Calculated properties

formula, space group, functional, electron band mass [m₀]
LiMg3O4Rb, "Cm, No. 8", DFT-PBEsol, 0.36
Sr2Y2AgAuSe6, Amm2, DFT-PBEsol, 0.92
HfIn2MgO6, "R3, No. 146", DFT (r2SCAN), 0.34
AlGaSSe2, "Cc, No. 9", r²SCAN+rVV10, 0.27
F2H3K5, "C2/m, No. 12", hybrid DFT (HSE06), 0.94
In4Al3P6As, R3m, HSE12, 0.37
HfPtSe6Sn, "Cm, No. 8", rVV10, 1.93
CdMg4S5, "I-4m2, No. 119", DFT-PBEsol, 0.24